## 2H delafossite silver aluminate, +2% strain applied along the [0001] axis
PBEsol+D3(BJ) results
E_strain: 6.369 meV per atom
stress along the uniaxial loading direction (positive for tension): 9.397 GPa